{"compound": "Zr2Si", "space_group": "I4/mcm", "system": "+2.4% uniaxial strain along [110]", "method": "rVV10", "density of states within about 0.2 eV of the Fermi level [states/eV per atom]": 0.510}
{"compound": "TiAsTe4", "space_group": "P2/m", "method": "r²SCAN+D3(BJ)", "remark": "doubtful: the k-mesh, or the interpolation on it, may be too coarse", "density of states within about 0.2 eV of the Fermi level [states/eV per atom]": 0.441}
{"compound": "ordered Hf0.5Zr0.5VN2", "space_group": "No. 160", "method": "N12", "density of states within about 0.2 eV of the Fermi level [states/eV per atom]": 0.653}
{"compound": "CrPtPdNi intermetallic", "space_group": "No. 10", "method": "r²SCAN", "remark": "not the ground state", "density of states within about 0.2 eV of the Fermi level [states/eV per atom]": 1.117, "mean Fermi velocity [10⁵ m/s]": 3.348, "spin polarisation near the Fermi level [%]": 24.00, "largest spin moment on one atom [μB]": 3.458}
{"compound": "L10 NbIr", "system": "-2.4% biaxial strain in the (100) plane", "method": "AM05+SOC", "density of states within about 0.2 eV of the Fermi level [states/eV per atom]": 0.807, "mean Fermi velocity [10⁵ m/s]": 5.947}
{"compound": "Sr2Pd4ZnPb3 intermetallic", "space_group": "No. 115", "method": "HSE12s", "density of states within about 0.2 eV of the Fermi level [states/eV per atom]": 0.426}
{"compound": "cubic Laves phase LaAl2", "space_group": "No. 227", "method": "HISS", "density of states within about 0.2 eV of the Fermi level [states/eV per atom]": 0.519, "shear modulus (Hill average) [GPa]": 52.00, "Young's modulus (Hill average) [GPa]": 125.6, "elastic constant C11 [GPa]": 156.0, "elastic constant C12 [GPa]": 29.35, "elastic constant C44 [GPa]": 45.57, "measured": "C11 = 144 GPa"}
{"compound": "ruthenium niobium chromium nitride RuNb3CrN5", "space_group": "No. 44", "method": "r²SCAN", "density of states within about 0.2 eV of the Fermi level [states/eV per atom]": 0.383, "spin polarisation near the Fermi level [%]": 20.44, "largest spin moment on one atom [μB]": 2.949}
{"compound": "WSiC2", "space_group": "No. 160", "system": "+1.6% uniaxial strain along [1-100], other dimensions held", "method": "PBEsol", "density of states within about 0.2 eV of the Fermi level [states/eV per atom]": 0.408, "mean Fermi velocity [10⁵ m/s]": 3.424, "energy relative to the unstrained cell [meV/atom]": 3.682, "uniaxial stress, positive in tension [GPa]": 6.511}
{"compound": "NbPt2Se6", "space_group": "C2/m", "method": "LDA", "density of states within about 0.2 eV of the Fermi level [states/eV per atom]": 0.573}
{"compound": "Mg5Y3 intermetallic", "space_group": "No. 139", "method": "HSE06", "density of states within about 0.2 eV of the Fermi level [states/eV per atom]": 0.524}
{"compound": "MnFe2MgN", "space_group": "P4/mmm", "method": "WC", "density of states within about 0.2 eV of the Fermi level [states/eV per atom]": 0.817, "spin polarisation near the Fermi level [%]": -21.21, "largest spin moment on one atom [μB]": 1.322}
{"compound": "La3RhS2", "space_group": "I4/mmm", "method": "AM05", "remark": "doubtful", "density of states within about 0.2 eV of the Fermi level [states/eV per atom]": 0.836}
{"compound": "titanium telluride Ti2Te", "space_group": "No. 194", "method": "WC+SOC", "density of states within about 0.2 eV of the Fermi level [states/eV per atom]": 0.725}
{"compound": "Ag2Al intermetallic", "space_group": "No. 59", "system": "-1.5% biaxial strain in the (001) plane", "method": "LDA", "density of states within about 0.2 eV of the Fermi level [states/eV per atom]": 0.307, "energy relative to the unstrained cell [meV/atom]": 4.054, "mean in-plane stress, positive in tension [GPa]": -2.944}
{"compound": "CuPtNi2Al2 intermetallic", "space_group": "No. 38", "system": "-1.6% uniaxial strain along [001]", "method": "HSE06", "density of states within about 0.2 eV of the Fermi level [states/eV per atom]": 0.280, "energy relative to the unstrained cell [meV/atom]": 1.448, "uniaxial stress, positive in tension [GPa]": -2.290}
{"compound": "Mo5Co intermetallic", "space_group": "No. 65", "method": "PBEsol", "density of states within about 0.2 eV of the Fermi level [states/eV per atom]": 1.030, "spin polarisation near the Fermi level [%]": -11.22, "largest spin moment on one atom [μB]": 1.339}
{"compound": "A15 Mo3Si", "system": "+3% biaxial strain in the (001) plane, other dimensions held", "method": "r²SCAN", "remark": "doubtful", "density of states within about 0.2 eV of the Fermi level [states/eV per atom]": 0.501}
{"compound": "Ru2Ni intermetallic", "space_group": "No. 63", "method": "AM05", "density of states within about 0.2 eV of the Fermi level [states/eV per atom]": 1.117}
{"compound": "Zr3Pd2NiAl3 intermetallic", "space_group": "No. 189", "method": "r²SCAN", "density of states within about 0.2 eV of the Fermi level [states/eV per atom]": 0.397}
{"compound": "lanthanum zinc germanide LaZnGe", "space_group": "No. 194", "method": "r²SCAN", "density of states within about 0.2 eV of the Fermi level [states/eV per atom]": 0.610, "shear modulus (Hill average) [GPa]": 58.53, "Young's modulus (Hill average) [GPa]": 140.2, "elastic constant C11 [GPa]": 172.4, "elastic constant C12 [GPa]": 42.09, "elastic constant C13 [GPa]": 38.51}
{"compound": "titanium molybdenum magnesium carbide TiMoMgC", "space_group": "No. 186", "method": "r²SCAN+SOC", "density of states within about 0.2 eV of the Fermi level [states/eV per atom]": 0.585}
{"compound": "calcium silver germanide CaAg2Ge2", "space_group": "No. 139", "system": "+4.5% biaxial strain in the (001) plane", "method": "AM05", "density of states within about 0.2 eV of the Fermi level [states/eV per atom]": 0.310}
{"compound": "scandium titanium oxide Sc2TiO", "space_group": "No. 194", "system": "+2% biaxial strain in the (0001) plane, other dimensions held", "method": "r²SCAN", "density of states within about 0.2 eV of the Fermi level [states/eV per atom]": 0.823, "energy relative to the unstrained cell [meV/atom]": 10.69, "mean in-plane stress, positive in tension [GPa]": 5.346}
{"compound": "Ta3Ni4 intermetallic", "space_group": "No. 139", "system": "-0.8% biaxial strain in the (110) plane", "method": "HSE06", "density of states within about 0.2 eV of the Fermi level [states/eV per atom]": 0.342}
{"compound": "Ga4NAs3", "space_group": "No. 8", "system": "at 10 GPa", "method": "r²SCAN", "density of states within about 0.2 eV of the Fermi level [states/eV per atom]": 0.023}
{"compound": "VMo3 intermetallic", "space_group": "No. 225", "system": "at 2.5 GPa", "method": "HISS", "density of states within about 0.2 eV of the Fermi level [states/eV per atom]": 0.361, "mean Fermi velocity [10⁵ m/s]": 8.549}
{"compound": "ruthenium selenide RuSe2", "space_group": "No. 136", "method": "LDA", "remark": "doubtful: the average over energy may be far from the value at the Fermi level itself, and can even change the other way", "density of states within about 0.2 eV of the Fermi level [states/eV per atom]": 0.464}
{"compound": "vanadium molybdenum sulfide VMo2S4", "space_group": "No. 12", "method": "LDA", "density of states within about 0.2 eV of the Fermi level [states/eV per atom]": 0.604, "spin polarisation near the Fermi level [%]": -6.99, "largest spin moment on one atom [μB]": 1.498}
{"compound": "Sc2ZrPd intermetallic", "space_group": "No. 123", "system": "+1% biaxial strain in the (001) plane", "method": "LDA", "remark": "doubtful: the average over energy may be far from the value at the Fermi level itself, and can even change the other way", "density of states within about 0.2 eV of the Fermi level [states/eV per atom]": 1.147}
{"compound": "iron silicide Fe3Si", "space_group": "No. 225", "method": "LDA", "density of states within about 0.2 eV of the Fermi level [states/eV per atom]": 1.119, "mean Fermi velocity [10⁵ m/s]": 1.616, "spin polarisation near the Fermi level [%]": 39.45, "largest spin moment on one atom [μB]": 2.327, "measured": "ordered moment = 2.3 μB (D03, for Fe, B site, approximate, neutron diffraction)"}
{"compound": "Zr4HfSiN2", "space_group": "No. 187", "system": "on the lattice of Ti4HfSiN2", "method": "LDA", "density of states within about 0.2 eV of the Fermi level [states/eV per atom]": 0.470}